Simulation summary

1. Si–C bond cleavage in the low-k organosilicate cluster model Si(OH)2F–CH3 by two HF molecules in aqueous solution, 3 further explicit waters, etchant at 1 mol/L, its parts already together, associative path: ωB97M-V/C-PCM//B3LYP-D4 (remark: this method missed its lab check; the change with temperature is unreliable; B3LYP-D4 and ωB97M-V disagree, so the saddle may be misplaced) lg(k/s⁻¹) per bond from Eyring theory at 80 °C and c(preassociated etchant) = 1 mol/L -9.9
2. diamond-cubic Ge (Fd-3m), Al_Ge-S_Ge complex, at the measured lattice, charge +1: r2SCAN 3-atom average QTAIM charge for the lower-valued of 2 kinds of Ge site 3.1 Å from the defect centre -0.49 e, average Bader charge of 3 Ge atoms 3.1 Å from the defect center (higher-valued of 2 types at that distance) 0.21 e, average net Bader charge of 7 germanium atoms at a distance of 4.2 Å from the defect centre 0.00 e, average net Bader charge of 3 germanium atoms at a distance of 5.0 Å from the defect centre 0.00 e
3. gaseous W(NH2)3, name: triamidotungsten: binary-encounter-Bethe (BEB) theory on Hartree-Fock orbitals with an ωB97M-V threshold (remark: not checked against measurements) total electron-impact ionization cross section Q_ion(8 eV) 0.139 Å², total electron-impact ionization cross section Q_ion(10 eV) 0.682 Å², total electron-impact ionization cross section Q_ion(12 eV) 1.70 Å²
4. monoclinic ZrO2 (P21/c), C on O's site next to Si on Zr's site, charge -1, spin 1/2, on the O site with 4 Zr at a mean 2.21 Å, about C1 symmetry, nucleus: Zr with 6 O at 2.07 to 2.31 Å and 1 C at 2.57 Å, 2.57 Å from the atom with the most spin: r2SCAN on HSE06 geometries (remark: this charge is never the stable one; the isotropic part is numerically unsure by about 3 MHz; the isotropic part lacks core polarization; in a test radical the isotropic part was over 25% off the all-electron value) a_iso(⁹¹Zr) -8.40 MHz
5. amorphous SiO2 with 4.1 OH/nm², band of the rock of CH2 bonded to two C (mixed with the rock of CH2 bonded to C and N; the higher in wavenumber of 2 such; 2 modes per cell) at the reacting site after the step O-H* + SiMe3(NC4H8) → O-SiMe2(NC4H8)* + CH4, 1.5 nm² cell: r2SCAN+rVV10 (remark: such values missed their lab check in r2SCAN+rVV10; one small patch, and a learned potential made the glass; the product may have lower forms) lowest harmonic frequency in the band 853 cm⁻¹, harmonic wavenumber of the highest mode in the band 885 cm⁻¹
6. argutite (GeO2), Hg_Ge, net spin 0 μB at charge +2 and 1 μB at charge +1: HISS (remark: such values missed their lab check) free-to-bound emission linewidth at 0 K (electron capture in charge state +2) 0.67 eV
7. Ru substituting for Al at the coincidence interface of Al-terminated θ-CuAl2(001) with Ti(0001), one solute atom per 1.08 nm², matched at 3:15 surface cells, rotated by 15°, Ti strained by 0.1% and -3.6%: r2SCAN (remark: this method missed its lab check; an idealized interface, with no sites tried inside the Ti; the partner has distorted; the host has moments that may be an artifact; the interface was relaxed in a higher electronic state; the conductor would break within itself first; the fracture surfaces are metastable) effect of solute on work of separation, per solute atom, Rice-Wang (positive = cohesion-enhancing, negative = embrittling), CuAl2-side fracture surface carrying the solute 0.85 eV, change in interfacial work of separation ΔW_sep per area, solute on the CuAl2 side after fracture 0.13 J/m2
8. cubic C (Fd-3m), lithium interstitial at the Lomer edge dislocation, Burgers vector 1/2⟨110⟩, line along ⟨110⟩, glide plane (001), core structure: 5/7 ring, one defect per 10.1 Å of line: r2SCAN (remark: this method missed its lab check in Si; the crystal between the cell's cores is strongly sheared) segregation energy to the dislocation with E_F at VBM + 0.05 eV, sign chosen so that positive means attraction 3.40 eV, segregation energy to the dislocation with E_F at VBM + 3.5 eV, sign chosen so that positive means attraction 6.06 eV
9. bare SnO2(110) in the rutile structure, ordered monolayer of the thiol C6HF5S (R-SH → RS* + H*, R = pentafluorophenyl, H* on a surface anion): r2SCAN+rVV10 on rev-vdW-DF2 geometries (remark: this kind of calculation missed its lab check; sensitive to the slab's thickness) coverage Γ of lowest E per molecule (tested at 1.86, 2.33 and 3.11) 1.86 molecules/nm²
10. a Ga vacancy with added 3 H near the interface of SiO2 on the polar faces of GaN, 3.3 Å into the GaN from interface 1, the Ga face, (0001), of GaN against SiO2: HSE06 (remark: one site in one model; shallow levels aren't counted) stable charge state at the VBM of GaN 1 e, stable charge state at the CBM of GaN 0.00 e
11. bare MgO(100), band of the symmetric C-H stretch of CH3 bonded to Si (2 modes per cell) at the reacting site after the step SiMe3(NMe2) → SiMe3* + NMe2*, 1.4 nm² cell: rev-vdW-DF2 (remark: not checked against measurements; the product may have lower forms) IR intensity per cell from the dynamic dipole normal to the surface 1.3 km/mol
12. SiO2 film on (11-20)-oriented 4H-SiC, Si atom (bonded to 2 O at 1.64 to 1.69 Å, 1 C at 1.86 Å and 1 Si at 2.48 Å; 1.5 Å from the defect's centre; 0.6 Å into the amorphous SiO2 from the interface) at an O vacancy (charge 0; 1.7 Å into the amorphous SiO2 from the interface) in a stack: r2SCAN ΔSCF on HSE06 geometries (remark: atoms' shifts narrowly missed their lab check; one small model of the interface; the frozen core made Si's shifts 12% too large in test molecules; includes this model's interface dipole) Si 2p core-level shift (CLS) referenced to the average binding energy inside the 4H-SiC with the defect absent 0.90 eV
13. t-Hf0.5Zr0.5O2:Tm (P42/nmc) with 18.8% Tm on the cation sublattice and 4.69% charge-compensating V_O on the O sublattice, stress-free, one quasi-random Hf13Zr13Tm6O61 cell: LDA (remark: the same calculation in r2SCAN+rVV10 missed its lab check; the polar phase is strongly distorted; nearer to cubic than to tetragonal) energy above the polar orthorhombic phase (Pca2_1) -64.2 meV per formula unit
14. amorphous Ru60Ta15N25, melt-quenched: PBEsol (remark: its elements have begun to separate, so it may depend on the cell's size; a learned potential made the glass) typical Ta–Ta nearest-neighbor distance 3.15 Å, typical Ta→N NN distance 2.04 Å, typical Ta→Ru NN distance 2.65 Å, typical N–N nearest-neighbor distance 2.67 Å, typical N→Ru NN distance 2.00 Å, typical Ru–Ru nearest-neighbor distance 2.52 Å
15. clean InAs(001)-β2(2×4), reaction PH2C(CH3)3(g) → PHC(CH3)3* + H* (dissociative adsorption) at the two atoms of one dimer (bare As and bare As), the dimer is a top one, 2.96 nm² cell: RPBE//r2SCAN+rVV10 (remark: r2SCAN+rVV10 missed its lab check on barriers) apparent activation energy (TS relative to the separated reactants) 1.47 eV, reverse reaction barrier measured from an intermediate 1.17 eV
16. CH3OH* → CH2OH* + H* on Ru(10-15) precovered with 1.2 dmbd nm⁻², 1.69 nm² cell, dmbd: 2,3-dimethylbutadiene: r2SCAN+rVV10//rev-vdW-DF2 (remark: the same calculation in rev-vdW-DF2 missed its lab check on clean surfaces' barriers) activation energy from the adsorbed reactant 0.33 eV, activation barrier for the back reaction starting from separately adsorbed products 0.95 eV
17. wurtzite Al0.67Sc0.33N(0001) film sandwiched between two Mo(110) electrodes under short-circuit boundary conditions, 8 cation planes thick, ordered alloy with zigzag chains of the rarer cation, bcc Mo strained to fit the film, single domain, with 1/3 O added for each outermost cation at its top interface, polarized toward the top interface: r2SCAN+rVV10 (remark: not checked against measurements) average out-of-plane polar off-centering of cations relative to anions in the bulk 0.50 Å
18. yttrium-doped HfO2 in the polar Pca2_1 phase, Y on 12.5% of cation sites with compensating V_O on 3.12% of O sites, (001) film at +2% biaxial strain, one quasi-random Hf28Y4O62 cell, lowest unconstrained path found for polarization reversal in 32 formula units: HSE06 on r2SCAN+rVV10 geometries (remark: not checked against measurements) activation barrier for ferroelectric switching 32.7 meV per formula unit
19. substitutional W_Ti at the coincidence-site interface of C54-structure TiSi2(001) with 3C-SiC(111) terminated by Si, substituting for Ti 1.2 Å from the interface plane, one solute atom per 0.59 nm², matched at 3:7 surface cells, rotated by 10.7°, SiC strained by 1.6% and 1%, with a the shortest axis and c the longest: r2SCAN (remark: not checked against measurements; an idealized interface, with no sites tried inside the SiC) E_seg relative to a substitutional site in bulk TiSi2 (negative if bound) 0.17 eV
20. one Br atom on free-standing graphene with a four-atom hole (one C and its three neighbours): transition-state theory on rev-vdW-DF2 on r2SCAN+rVV10 geometries (remark: not checked against measurements; bonds of the sheet break open; rough, by a factor of ten or more; no tunnelling) log10 of the hopping rate in 1/s over the barrier through the sheet, from the landing position at 25 °C -9.4, log10 of the hopping rate in 1/s over the barrier through the sheet, from the landing position at 400 °C 2.3
21. amorphous W54Si36C10, melt-quenched: PBEsol (remark: a learned potential made the glass) typical C–C nearest-neighbor distance 3.14 Å, typical C→Si NN distance 2.62 Å, typical C→W NN distance 2.06 Å, typical Si–Si nearest-neighbor distance 2.51 Å, typical Si→W NN distance 2.48 Å, typical W–W nearest-neighbor distance 2.72 Å
22. bare zinc-blende ZnS(110), etch step HF(g) → F (on 1 Zn) + H (on 1 S), with the surface's Zn-S parted (HF splitting its H-F bond, starting over Zn and S), 1.22 nm² cell: rev-vdW-DF2//r2SCAN+rVV10 (remark: not checked against measurements) pre-reaction adsorption energy, negative for a bound state -0.52 eV, ΔE_rxn for the same dissociation from isolated reactants to the lowest-energy product located (not necessarily the bonding shown in the equation) 0.17 eV
23. CuBr(110) slab, reaction Cu(PMe3)* + Br* → Cu vacancy + CuBr(PMe3)(g) at a top Cu atom (originally bonded to 3 Br), 1.78 nm² cell: RPBE//r2SCAN+rVV10 (remark: not checked against measurements; the whole slab distorted, so it may not be the real surface) desorption energy (E_des) of the etch product 0.13 eV
24. amorphous oxide of In and Zn in the atomic ratio 1:1, O atom (bonded to 4 In; 3.92 Å from the defect) at an O vacancy holding one H (charge +1; as H on metal; the missing O was bonded to 1 In and 3 Zn; nearest metals Zn at 2.0 Å, In at 2.2 Å, Zn at 2.3 Å, In at 3.0 Å and Zn at 3.1 Å): LAK on r2SCAN geometries (remark: such values missed their lab check; a learned potential made the glass; includes a lasting rearrangement of the glass) C_Q (e²qQ/h) of ¹⁷O -1.94 MHz